DFT results

C2ONSF (Pnma) by r²SCAN+D4 → mass per unit volume 1.88 g/cc, energy relative to competing phases 375 meV per atom
Li4PbO4 (C2) by DFT-r2SCAN → mass per unit volume 4.99 g/cc, energy relative to competing phases 57 meV per atom, atomisation energy per atom 3.96 eV/atom [measured: Li4PbO4 (orthorhombic, Cmcm): density 4.98 g/cm³]
Be7 Ni16 W6 (Fm-3m) by DFT-r2SCAN → mass per unit volume 11.35 g/cc, energy relative to competing phases 98 meV per atom, atomisation energy per atom 5.29 eV/atom, D(EF) 0.95 per eV per atom
rocksalt scandium monoselenide by DFT-PBE → mass per unit volume 5.01 g/cc, energy relative to competing phases 37 meV per atom, atomisation energy per atom 4.97 eV/atom, D(EF) 0.64 per eV per atom